Simulation summary

## Cu2HgZrSe2Te2 (space group Fmm2)
PBEsol results
frequency of the lowest Γ-point optical mode (negative values denote imaginary frequencies): 20.86 cm-1

## Mg3ZnSe4 (space group R-3m), at 10 GPa
BLYP results
theoretical band gap: 0.91 eV

## CSi3 (space group P-6m2, no. 187)
HSE06 results
frequency of the lowest Γ-point optical mode (negative values denote imaginary frequencies): 84.53 cm-1

## Cd2HgS2Se (space group Imm2, no. 44)
r2SCAN results
remark: without LO-TO splitting
top zone-centre optical mode: 278 cm-1

## TiAs (space group P-6m2), -3% biaxial strain in the (0001) plane
TPSS results
magnetic moment per atom: 0.37 Bohr magnetons per atom

## MgHf2Rh (space group P4mm, no. 99), at p = 6 GPa
LDA (VWN) results
theoretical band gap: 0.00 eV

## Mg2CoAg (space group P4/mmm), on the lattice of Mg2PtAg
SCAN+rVV10 results
magnetic moment per atom: 0.43 Bohr magnetons per atom

## Ga2Sc3N5 (space group C2/m, no. 12)
LC-ωPBE results
frequency of the lowest Γ-point optical mode (negative values denote imaginary frequencies): -28.41 cm-1

## Li2CN2 (space group R-3m, no. 166)
HSE06 results
theoretical smallest direct gap: 5.559 eV

## MgRh2PtB (space group P4/mmm, no. 123)
r2SCAN results
volume per atom: 13.8 A^3/atom

## Te2As2S (space group R-3m, no. 166)
ωB97X results
theoretical band gap: 5.22 eV

## WMoIrNi (space group Pmmm, no. 47)
PBEsol results
electronic density of states near the Fermi level (within about 0.2 eV): 0.678 states/eV per atom
⟨vF⟩: 4.185 10⁵ m/s
GH: 149.3 GPa
E_VRH: 386.1 GPa
νH: 0.293
longitudinal sound velocity vl (polycrystalline): 5.649 km s⁻¹